Simulation summary

Compound & Symmetry & Case & Functional & Remark & Result \\
\hline
strontium difluoride & Fm$\bar{3}$m & cubic fluorite phase, [100] tensile loading, zero lateral and shear stresses & DFT (PBEsol) & - & true tensile stress σ at ε = 15% 14.9 GPa \\
CF$_{4}$ adsorbed on the clean GaAs(110) surface & - & adsorbed as the whole molecule, 0.74 per square nanometre & ωB97M-V//r2SCAN+rVV10 & the same calculation in r2SCAN+rVV10 missed its lab check & electronic adsorption energy ΔE$_{ads}$, exothermic negative -0.24 eV \\
the reactant complex of the gas-phase ligand exchange AlF3 + SiH(CH3)3 → AlHF2 + SiF(CH3)3 & - & singlet & ωB97X-D3(BJ) & - & entropy change from the isolated reactants at 298 K and 1 bar -136.7 J/(mol K); aluminum–silicon interatomic distance for the additional bond joining the reactants 2.98 angstrom; Al-Si MBO (additional reactant–reactant bond) 0.17; net charge of the first reactant fragment from Hirshfeld population analysis -0.28 e \\
HfO$_{2}$($\bar{1}$11) (monoclinic, hydroxylated, 2.3 terminal OH + 2.3 bridging OH + 2.3 H$_{2}$O per nm²) & - & Mo atom (bonded to 6 C) of intact adsorbed Mo(CO)6, 0.76 nm⁻² coverage & r2SCAN+rVV10 & - & shortest Mo–C bond 2.03 angstrom; distance from Mo to its farthest bonded C neighbor 2.06 angstrom; height z (z = 0 at the top heavy atom of the adsorbate-free surface) 3.1 angstrom \\
O interstitial in amorphous In-Ga-Zn-O (In:Ga:Zn = 2:1:1) & - & where the defect of charge 0 is a peroxide species, first O coordinated to Ga at 2.05 Å and In at 2.49 and 2.60 Å, second to In at 2.15 and 2.21 Å & HSE06 (relaxed in HSE06) & a learned potential made the glass; not checked against measurements, and a related check on crystals missed; one site in one model; includes a lasting rearrangement of the glass; a lower form of another sort isn't counted & trap depth E$_{c}$ − E$_{t}$ (0/-) 0.07 eV; trap level E$_{t}$ − E$_{v}$ (0/-) 2.35 eV \\
the reaction SiF3I* → SiF3* + I* on Si-terminated ZrSi2(021) (axes c < a < b) & - & - & optB88-vdW//rev-vdW-DF2 & not checked against measurements & ΔE of reaction with adsorbates at infinite separation -1.73 eV \\
NbAl3 & I4/mmm & Re on Nb's site & PBEsol on r2SCAN geometries & not checked against measurements & defect formation energy of dissolved Re, chemical potentials fixed by bulk Re and bulk Nb 1.26 eV \\
zirconium(III) nitride & Fm$\bar{3}$m & Ta_Zr at the (111) CTB with a cation twin plane & RPBE on r2SCAN geometries & not checked against measurements & segregation energy at the site closest to the fault plane (negative = bound) -0.109 eV \\
reaction TaH3Cp2(g) + 2 SiCl4(g) + 25/6 H2(g) → TaSi2(s) + 10/3 CH3CCH(g) + 8 HCl(g) & - & - & RPBE//rev-vdW-DF2 & this method missed its lab check, putting depositions too far uphill & electronic contribution to the reaction energy 8.39 eV; Δ$_{r}$G at 200 °C, p$_{i}$ = 1 bar for every gas 4.69 eV; Δ$_{r}$G at 300 °C, p$_{i}$ = 1 bar for every gas 3.91 eV; Δ$_{r}$G at 400 °C, p$_{i}$ = 1 bar for every gas 3.14 eV \\
NHN* → N$_{2}$* + H* on Rh(100) & - & - & harmonic transition-state theory on RPBE//rev-vdW-DF2 & - & log10 k$_{fwd}$ (s⁻¹) at 200 °C 5.8; log10 k$_{fwd}$ (s⁻¹) at 300 °C 7.2; log10 k$_{fwd}$ (s⁻¹) at 400 °C 8.1; log10(k$_{rev}$/s⁻¹) at 300 °C, per site at unit coverages 2.9 \\
4H-carborundum & P6$_{3}$mc & Si$_{C}$-Ti$_{Si}$ complex, most stable configuration of each charge state & DD-r2SCAN & not checked against measurements & trap level E$_{t}$ − E$_{v}$ (0/-) 3.08 eV; pressure derivative of the (0/-1) level position above the valence-band maximum 9 meV/GPa; pressure coefficient of the (0/-1) transition level relative to the conduction band, as depth below the CBM -6 meV/GPa \\
MgZn$_{7}$Se$_{8}$ & F$\bar{4}$3m & Er$_{Mg}$ defect, ordered alloy & HSE06 hybrid DFT & this method missed its lab check & max. stable charge state q 1 e; lower limit of the stable charge states 0.00 e \\
hydrogenated amorphous SiC with 42 atomic percent hydrogen (simulated as Si$_{40}$C$_{44}$H$_{60}$) & - & reaction Si-CH3 + H2S → Si-SH + CH4 of one molecule with one Si-CH3 bond, mean of representative bonds, n = 3 & r2SCAN on r2SCAN+rVV10 geometries & the same calculation in r2SCAN+rVV10 missed its lab check on reaction energies; the glass is a bond-switching model & ΔE$_{rxn}$ (vs. free molecule + empty glass, by-product removed to the gas phase, negative = favourable) -0.82 eV \\
O vacancy near the o-HfO$_{2}$(100)/a-SiO$_{2}$ interface & - & site 4.5 Å deep in the orthorhombic HfO$_{2}$ layer from interface 1, bound to 3 Hf atoms & r2SCAN meta-GGA & one site in one model; a metastable level in HSE06; the same calculation in HSE06 missed its lab check & thermodynamic transition level (0/-1) with respect to the valence band maximum of orthorhombic HfO$_{2}$ 4.62 eV; thermodynamic transition level (-1/-2) with respect to the valence band maximum of orthorhombic HfO$_{2}$ 4.39 eV \\
beta-gallium sesquioxide & C2/m & Hf$_{Ga}$-H$_{i}$ complex, charge state 0, at the Ga site coordinated by 6 O at 1.94–2.07 Å & r2SCAN meta-GGA & such values missed their lab check, which had only other elements & initial-state Ga 2p core-level shift (CLS) in binding energy vs. pristine bulk, mean over 2 atoms 2.3 Å from the defect centre -0.11 eV; Ga 2p XPS binding energy shift from the pristine host (initial-state approximation, one atom 3.0 Å away from the defect center) 0.08 eV; Ga 2p XPS binding energy shift from the pristine host (initial-state approximation, one atom 3.5 Å away from the defect center) -0.14 eV; Ga 2p XPS binding energy shift from the pristine host (initial-state approximation, one atom 3.9 Å away from the defect center) -0.02 eV; Ga 2p XPS binding energy shift from the pristine host (initial-state approximation, one atom 4.2 Å away from the defect center) -0.17 eV \\
hafnium zirconate & Pc & La$_{Hf}$-Mg$_{Hf}$ complex, polar orthorhombic phase, Hf and Zr in alternate (001) planes, charge 0, spin 1/2, about C1 symmetry, nucleus: La with 8 O at 2.20 to 2.98 Å, part of the defect, 4.46 Å from the atom with the most spin & HSE06 hybrid DFT & a lower, rearranged state exists; the isotropic part lacks core polarization & isotropic part of the ¹³⁹La hyperfine tensor 0.18 MHz; ¹³⁹La dipolar hyperfine term A$_{dip}$ (A∥ = A$_{iso}$ + 2A_dip) 0.45 MHz \\
AlN (0001) face with adsorbed fluorine (F/top-layer Al atomic ratio = 0.75) & - & surface Al atom (bonded to F and 3 N; 1.7 Å below the adsorbate-free surface's top heavy atom; one of 2 alike) beside intact adsorbed TiCl4, 1.00 nm⁻² coverage & r2SCAN ΔSCF on r2SCAN+rVV10 geometries & its lab check passed, but had no case like this; the slab has an unscreened polarization field; the slab's own field lowers the top's lines by roughly 0.55 eV against the substrate's; its calibration, in a metal, may not carry over; a bond of the surface opens & Al 2p3/2 binding energy (referenced to the vacuum level of the adsorbate-free surface, calibrated to one measured line) 79.74 eV \\
V_O near the a-SiO$_{2}$/1L-MoS$_{2}$ interface & - & 2-coordinated site (all Si) in amorphous SiO$_{2}$, 5.5 Å away from interface 2 & HISS & one site in one model; one charge is only metastable; the same calculation in HSE06 missed its lab check & E$_{t}$ − E$_{V}$ (+1/0, ML MoS$_{2}$) -1.65 eV \\
Zn_Hf near the a-HfO$_{2}$/a-InGa$_{3}$Zn$_{2}$O$_{8}$ interface & - & 6-coordinated site (all O) in amorphous HfO$_{2}$, 1.7 Å away from interface 1 & HSE06 hybrid DFT & one site in one model; involves a charge at which the stack's own anions bond to each other; not converged with the cell's size; this method missed its lab check & defect effective U parameter centered on charge state -1 -1.00 eV \\
H* + MoF$_{2}$* → HF* + MoF* on Si-terminated Mo$_{5}$Si$_{3}$(110) & - & - & r2SCAN+rVV10//rev-vdW-DF2 & this method puts whole depositions too far uphill & ΔE of reaction with adsorbates at infinite separation 1.18 eV \\
amorphous oxide of Ga and Zn in the atomic ratio 1:1 & - & Zn atom (bonded to 5 O at 1.89 to 2.47 Å), quenched, defect-free, sample ID 8 & r2SCAN with semicore states & such values missed their lab check; a learned potential made the glass; the sign means little, as η is near 1 & electric quadrupole interaction constant C_Q(⁶⁷Zn) -19.1 MHz \\
O vacancy in the vicinity of the a-SiO$_{2}$/a-La$_{2}$O$_{3}$ interface & - & 6.1 Å into the amorphous La2O3 from interface 1, total charge +2, reaction: H in the O vacancy + H on a nearby anion → the vacancy + H2 & r2SCAN meta-GGA & one path at one site in one model; the end is hardly a minimum; only H's modes are counted, with one too many at the saddle; not checked against measurements & ΔE$_{ZPE}$‡ (forward, H) -0.033 eV; forward-barrier shift from zero-point motion with deuterium -0.024 eV; zero-point vibrational energy correction to the reverse activation barrier, ordinary hydrogen (¹H) -0.008 eV; ZPVE correction to the reverse reaction barrier with D -0.005 eV; ΔE$_{ZPE}$ (reaction, H) -0.026 eV; difference in zero-point energy between products and reactants, with deuterium -0.018 eV \\
vacant N site near the boundary between Si$_{3}$N$_{4}$ and GaN(1$\bar{1}$00) & - & depth 1.6 Å in GaN from interface 2, 4 Ga nearest neighbours & HSE06 hybrid DFT & one site in one model & net spin moment of the cell at charge -2 1 μ_B; minimum gallium–gallium separation across the vacancy in the -2 charge state 2.58 angstrom; largest Hirshfeld-projected spin on any one atom, an Ga atom, charge state -2 0.23 μ_B \\
rutile TiO2 with 1 Nd for Ti and 1 Ta for Ti in 16 formula units & - & lowest arrangement found, stress-free, space group Cm, the ideal rutile cell's axes a ≤ b, single domain at 0 K and fixed strain & DFT (PBEsol) & the same calculation in r2SCAN+rVV10 missed its lab check; the rutile cell is partly reconstructed; the rutile cell can't hold a distortion that may lower it; the cell is polar, so this may be a frozen ferroelectric's response; undoped rutile TiO2 comes out much too soft & lowest principal value of the static dielectric constant κ 122; intermediate principal static dielectric constant 184; largest eigenvalue of the static dielectric tensor 270 \\
SiO$_{2}$(101) (α-cristobalite, 4.9 F nm⁻²) & - & surface O atom (bonded to 2 Si, and to Al of the adsorbate; 1.3 Å below the adsorbate-free surface's top heavy atom) beside intact adsorbed AlMe2(OiPr), 0.61 nm⁻² coverage & r2SCAN on r2SCAN+rVV10 geometries & - & O Bader charge (ground state) -1.64 e; net Bader charge of the core-ionized oxygen atom, core-hole charge included -0.94 e \\
InAlP$_{2}$:Zn (P-4m2, [Zn] = 3.4×10²⁰ cm⁻³, 3.12% of Al sites) & - & non-SOC calculation, ordered alloy host at its undoped r2SCAN lattice constants, periodic neutral impurity array & LAK on r2SCAN geometries & not checked against measurements & rigid-band E$_{V}$ − E$_{F}$ of the undoped host at the same hole density 0.142 eV; rigid-band density of states at the Fermi level of the undoped host at the same hole concentration 4.5e+21 per eV per cm³ \\
AlH$_{2}$ adsorbed on the Al/Ru-terminated RuAl(110) surface & - & - & rev-vdW-DF2 & - & smallest bond length between Al of the adsorbate and Ru of the surface 2.44 angstrom; shortest Al-Al bond length at the adsorbate/surface interface 2.88 angstrom; smallest bond length between H of the adsorbate and Ru of the surface 1.67 angstrom; longest Al-H bond length in the adsorbate 1.97 angstrom \\
amorphous multicomponent oxide with In, Ga and Zn cations in a mole ratio of 10:1:1 & - & O atom (bonded to 4 In; 3.77 Å from the defect) (the higher in coupling of 2 such) at an O vacancy with one H 3.3 Å away (charge -1; as H on metal; the missing O was bonded to 2 Ga and 1 Zn; the metals nearest to the vacant site are Ga at 1.6 Å, In at 2.0 Å, Ga at 2.2 Å, Zn at 3.3 Å and In at 3.7 Å) & LAK on r2SCAN geometries & such values missed their lab check; a learned potential made the glass; it may ionize in a larger cell; metals trap two of the electrons, and in HSE06 such forms are almost never as stable as charge +1; includes a lasting rearrangement of the glass & ¹⁷O quadrupole coupling constant (C_Q) 2.07 MHz \\
ferroelectric o-phase (Pca21) Hf$_{0.5}$Zr$_{0.5}$O$_{2}$ (001) layer between two grounded O-terminated IrO$_{2}$ (100) contacts & - & 8 cation planes thick, ordered alloy, rutile IrO2 strained to fit the film, abrupt single-domain model, polarization counted from cubic fluorite, with 1/2 O removed for each outermost cation at its top interface, polarized away from the top interface & TASK on r2SCAN+rVV10 geometries & not checked against measurements; the reference film became distorted at an interface & change in electron barrier height at the top interface relative to the stoichiometric interface -1.33 eV \\
Si(111)–CH$_{3}$ (one Si–CH$_{3}$ bond on each surface Si) & - & Ru atom (in HO2Ru; bonded to H and 2 O, and to C of the surface) of reacted RuO4 (split into HORu (with H from the slab, on C) and 3 × O (on Si)), 0.87 nm⁻² coverage & r2SCAN ΔSCF on r2SCAN+rVV10 geometries & not checked against measurements; other products may be lower; less sure, as electrons probably drifted into a level that the hole pulls down; less sure for a transition metal in a compound & XPS chemical shift of Ru 3d5/2 vs. Ru bonded to 4 O in RuO$_{4}$(g) -10.36 eV; screening contribution to the Ru 3d5/2 binding energy shift with respect to Ru bound to 4 O atoms in gaseous RuO$_{4}$ -2.42 eV \\
polar Pca2_1 Hf$_{0.5}$Zr$_{0.5}$O$_{2}$(001) slab between two RuAl(110) electrodes held at the same potential & - & 8 cation planes thick, ordered alloy, CsCl-type RuAl strained to fit the film, abrupt single-domain model, polarization counted from cubic fluorite, with 1/2 O removed for each outermost cation at its top interface & RPBE on r2SCAN+rVV10 geometries & not checked against measurements & Δ[(φ$_{n}$,top + φ$_{n}$,bottom)/2] between polarization states (up − down) 0.04 eV; E$_{up}$ − E$_{down}$ per unit area 0.14 J m⁻² \\
HCHO* → CH$_{2}$* + O* on Si/Ti-terminated Ti$_{5}$Si$_{3}$(0001) & - & - & harmonic transition-state theory on optB88-vdW//rev-vdW-DF2 & the same calculation in rev-vdW-DF2 missed its lab check on barriers; the program warned about an electronic state & log10 k$_{fwd}$ (s⁻¹) at 200 °C 7.5; log10 k$_{fwd}$ (s⁻¹) at 300 °C 8.5; log10 k$_{fwd}$ (s⁻¹) at 400 °C 9.2; log10 of the reactive sticking coefficient at 300 °C 0.0 \\